Simulation summary

| Formula | System | Theory | Remark | Thermodynamic threshold energy at 0 K [eV] |
|---|---|---|---|---|
| gas-phase dissociative electron attachment e⁻ + WOF4(NHMe2) → WF4(NHMe2) + O⁻ | - | ωB97M-V//ωB97X-D3(BJ) | not checked against measurements | 5.53 |
| gas-phase negative ion formation via e⁻ + WOI2 → WOI⁻ + I | - | CCSD(T)//ωB97X-D3(BJ) | not checked against measurements; some of this molecule's thresholds have a large triples correction; a ground state's spin is unsure | 1.35 |
| gas-phase negative ion formation via e⁻ + CF2ClBr → CFClBr⁻ + F | - | PBE0-D3(BJ)//ωB97X-D3(BJ) | not checked against measurements | 2.69 |
| gas-phase ion-pair formation e⁻ + GeCl2(NEtMe) → GeCl(NEtMe)⁺ + Cl⁻ + e⁻ | - | r²SCAN-D4//ωB97X-D3(BJ) | not checked against measurements | 6.76 |
| ion-pair process e⁻ + Co(CO)4 → [Co(CO)3]⁻ + [CO]⁺ + e⁻ (gas phase) | - | B2GP-PLYP-D3(BJ)//ωB97X-D3(BJ) | not checked against measurements; the double hybrid and the other functionals disagree; spin-contaminated | 10.80 |
| gas-phase dissociative ionization e⁻ + Zr(vinyl)(OMe)3 → Zr(vinyl)(OMe)2⁺ + OCH3 + 2 e⁻ | - | B2GP-PLYP-D3(BJ)//ωB97X-D3(BJ) | not checked against measurements | 10.70 |
| gas-phase dissociative ionization e⁻ + AlBr3(NCMe) → AlBr2(NCMe) + Br⁺ + 2 e⁻ | NCMe: acetonitrile | ωB97M-V//ωB97X-D3(BJ) | not checked against measurements | 16.27 |
| gas-phase dissociative ionization e⁻ + InH3(PMe3) → InH3 + PMe3⁺ + 2 e⁻ | - | ωB97M-V//ωB97X-D3(BJ) | not checked against measurements | 8.62 |
| gas-phase negative ion formation via e⁻ + InH(OH)2 → In(OH)2⁻ + H | - | B2GP-PLYP-D3(BJ)//ωB97X-D3(BJ) | not checked against measurements | 0.38 |
| the gas-phase dissociative electron attachment e⁻ + Hf(OiPr) → Hf + OiPr⁻ | - | PBE0-D3(BJ)//ωB97X-D3(BJ) | not checked against measurements; an atom's spin-orbit lowering may be too small | 3.56 |
| gas-phase electron-impact dissociative ionization GaBr3(CO) + e⁻ → CO⁺ + GaBr3 + 2e⁻ | - | CCSD(T)//ωB97X-D3(BJ) | not checked against measurements | 14.25 |
| the gas-phase dissociative ionization e⁻ + BrNO → NO⁺ + Br + 2 e⁻ | - | PBE0-D3(BJ)//ωB97X-D3(BJ) | not checked against measurements | 10.81 |
| gas-phase dissociative ionization e⁻ + TiCl(OMe) → TiCl + OCH3⁺ (rearranged) + 2 e⁻ | - | B2GP-PLYP-D3(BJ)//ωB97X-D3(BJ) | not checked against measurements | 12.12 |
| gas-phase dissociative ionization e⁻ + 4-CF3C6H4NH2 → C7H4F3⁺ (SMILES FC(F)(F)c1cc[c]cc1) + NH2 + 2 e⁻ | parent molecule: 4-(trifluoromethyl)aniline | PBE0-D3(BJ)//ωB97X-D3(BJ) | - | 13.21 |
| ion-pair process e⁻ + AlCl3(OH2) → [AlCl3]⁻ + [H2O]⁺ + e⁻ (gas phase) | - | PBE0-D3(BJ)//ωB97X-D3(BJ) | not checked against measurements | 12.06 |
| gas-phase dissociative electron attachment e⁻ + TiCl3(SMe) → TiCl3 + SMe⁻ | - | r²SCAN-D4//ωB97X-D3(BJ) | not checked against measurements | 1.21 |
| reaction HCO(g) + e⁻ → CO⁺(g) + H(g) + 2e⁻ | - | CCSD(T)//ωB97X-D3(BJ) | not checked against measurements | 14.59 |
| gas-phase ion-pair dissociation e⁻ + CHBr2 → CBr2⁺ + H⁻ + e⁻ | - | CCSD(T)//ωB97X-D3(BJ) | not checked against measurements | 11.79 |
| the gas-phase dissociative electron attachment e⁻ + GaH3(SMe2) → GaH3⁻ + Me2S | - | ωB97M-V//ωB97X-D3(BJ) | not checked against measurements | 0.46 |
| reaction CI3(g) + e⁻ → CI2⁺(g) + I(g) + 2e⁻ | - | CCSD(T)//ωB97X-D3(BJ) | not checked against measurements | 9.96 |
| the gas-phase dissociative ionization e⁻ + Sn(OH)(Me-amd) → Sn(Me-amd)⁺ + OH + 2 e⁻ | Me-amd: N,N'-dimethylacetamidinato | ωB97M-V//ωB97X-D3(BJ) | not checked against measurements | 9.55 |
| gas-phase DEA pathway of AlCl(OH2) with AlCl⁻ as the ionic fragment and H2O as the neutral fragment | - | r²SCAN-D4//ωB97X-D3(BJ) | not checked against measurements | 0.01 |
| gas-phase DEA pathway of ZrCl3(OSiH3) with ZrCl3⁻ as the ionic fragment and SiH3O as the neutral fragment | - | PBE0-D3(BJ)//ωB97X-D3(BJ) | not checked against measurements; a ground state's spin is unsure | 4.25 |
| gas-phase DEA reaction CFClBr2 + e⁻ → CFClBr + Br⁻ | - | CCSD(T)//ωB97X-D3(BJ) | not checked against measurements | -0.75 |